DFT results

Q: What does r2SCAN+SOC give for Zr₆CN₄O (space group C2, monoclinic) (+3% biaxial strain in the (001) plane)?
A: The electronic DOS in a window of about ±0.4 eV centered on the Fermi energy is 0.301 states/eV per atom.